DFT results

With PW6B95-D3(BJ)//ωB97X-D3(BJ), we obtain for the gas-phase silylation Al(CH3CH(CH3)O)(CH3)2 + Si2H6 → Al(CH3CH(CH3)O)(SiH3)(CH3) + SiH3CH3 (remark: not checked against measurements) a heat of reaction ΔH at 298 K of -0.8 kJ mol⁻¹.
With HSE06 on r2SCAN+rVV10 geometries, we obtain for Si-doped 180° (010) domain wall (Si on the Zr site) in the polar orthorhombic Pca2_1 phase of ZrO₂ (no sign change of the tetragonal X_2⁻ mode, polar layers in register, net charge 0, defect at fractional position (0, 0, 0) of the nonpolar parent, wall area 54 Å² per defect, wall migration by the shift-inside path (O stays in its cation tetrahedron)) (remark: not checked against measurements; the defect partly reverses its neighbours; the wall slides freely from some places) an E_a for domain-wall motion past the defect (overall, easy direction) of 0.837 eV and an overall energy barrier for the domain wall to pass the defect, harder direction of 0.839 eV.
Calculations on the band of the symmetric Si-H stretch of SiH2 bonded to Si (one mode per cell) at the reacting site after the step Si2H6(g) → Si2H5* + H* (at the two atoms of one dimer (bare Si and bare Ge)) on clean 2×1-reconstructed Si(001) surface (simulation cell of 2.4 nm²) with rev-vdW-DF2 (remark: the product may have lower forms) yield a ν̃_harm of 2114 cm^-1.
Calculations on one Cr atom on a free-standing 1H-WSe₂ sheet with an O impurity on one Se site of the upper surface (adsorption geometry, approach from the underside) with r2SCAN+rVV10 yield a net Bader charge of Cr of 0.47 e, a Hirshfeld moment on Cr of 5.00 μ_B, a net spin moment of 6 μ_B and a minimum Cr–Se separation of 2.63 Å.
With TASK, we obtain for tin substituting for zinc near the interface of amorphous Al₂O₃ on amorphous InGaZn₄O₇ (at a depth of 0.3 Å in amorphous InGaZn₄O₇ from interface 1) (remark: one site in one model; the glass itself may hold the carrier; the same calculation in HSE06 missed its lab check) a +2/0 trap level above the valence band edge of amorphous InGaZn₄O₇ of 1.84 eV.
With r2SCAN+rVV10, we obtain for a freestanding ZrO₂ membrane with (001) faces and 6 cation layers, derived from the monoclinic P21/c polymorph (biaxially strained by -3%, no adsorbates) (remark: not checked against measurements) a cation interlayer distance d_1,2, counted from the surface and averaged over the two sides of the slab of 2.718 Å, a cation interlayer distance d_2,3, counted from the surface and averaged over the two sides of the slab of 2.710 Å and a cation interlayer distance d_3,4, counted from the surface and averaged over the two sides of the slab of 2.705 Å.
With DFT (LDA), we obtain for perovskite SrTiO₃ with 1 Ti replaced by Ce in a supercell of 4 formula units (stress-free, space group P1, pseudocubic axes a ≤ b ≤ c, single domain at 0 K and fixed strain) (remark: the same calculation in r2SCAN+rVV10 missed its lab check; the cell is polar, so this may be a frozen ferroelectric's response; omits the quantum motion that keeps real SrTiO3 non-polar) an isotropic average of the static dielectric tensor of 48.0, a total (electronic + ionic) dielectric constant along a of 54.8, a b-axis static k value of 57.6 and a static permittivity ε_c of 31.7.
Calculations on the reaction CH3C(O)2CHC(CH3)O* → CH3C(CH)O* + CH3C(O)O* on Cu(111) with r2SCAN+rVV10//rev-vdW-DF2 (remark: the same calculation in rev-vdW-DF2 missed its lab check) yield a barrier height from the adsorbed reactant to the transition state of 0.45 eV.
With PBEsol on HSE06 geometries, we obtain for an O–B defect pair (Oᵢ–B_C) in 4H-silicon carbide (4H polytype, charge +2, spin 1/2, on the quasi-cubic site of C, about Cs symmetry, nucleus: B with 1 O at 1.32 Å and 2 Si at 1.96 Å, part of the defect and with the most spin) a ¹¹B isotropic HFCC of -3.56 MHz, a ¹¹B anisotropic hyperfine constant b (A∥ = a + 2b) of 20.4 MHz, a ¹¹B quadrupolar coupling constant C_Q of 4.45 MHz and a site spin magnetisation (Voronoi-cell integration) of 0.227 electrons.
With RPBE, we obtain for Sn_Mo at the (112)[11̄0] symmetric tilt grain boundary in C11b MoSi₂ (0.82 nm² per solute atom) (remark: not checked against measurements) a ΔE_seg for the lowest-energy segregation site, bulk MoSi₂ substitutional reference (negative = attractive) of -2.70 eV.
Calculations on Ag at an interstitial site (Agᵢ) in beta-silicon nitride (P6₃/m) (lowest-energy configuration for each charge state) with DD-r2SCAN (remark: the supercell may bias an open shell's anisotropy; not checked against measurements) yield a P_min (q = 0), lowest principal value of the elastic dipole tensor P_ij (P > 0 for expansion) of 3.3 eV, a median of the three elastic dipole tensor eigenvalues for the defect with charge 0 (positive when the crystal tends to expand) of 10.6 eV and a maximum eigenvalue of the elastic dipole tensor P_ij for q = 0 (positive = expansive) of 10.6 eV.
Calculations on the Si primary knock-on atom (PKA) in ordered Si₀.₅Ge₀.₅ (F4̄3m) (E_PKA = 20.6 eV, one run, T = 0 K, 144 atoms, CN = 4 (Ge), initial velocity along [-1 -0.72 0.65], 11° off the PKA→bonded neighbor vector, impact parameter b = 0.5 Å to Ge 2.4 Å ahead) with r2SCAN molecular dynamics yield a ΔE_pot at 36.88 fs (relative to the pristine crystal) of 6.88 eV, a ΔE_pot at 56.29 fs (relative to the pristine crystal) of 10.35 eV, a ΔE_pot at 82.65 fs (relative to the pristine crystal) of 12.83 eV, a ΔE_pot at 123.21 fs (relative to the pristine crystal) of 15.50 eV, a ΔE_pot at 186.91 fs (relative to the pristine crystal) of 14.33 eV and a ΔE_pot at 279.3 fs (relative to the pristine crystal) of 13.79 eV.